First-principles data

an extra Mo atom in amorphous SiBCN with 8% H, charge +1, mean over cells; r²SCAN (remark: the glass is a bond-switching model; an electronic state is unsure); saddle-point strain energy of the amorphous network during migration 1.93 eV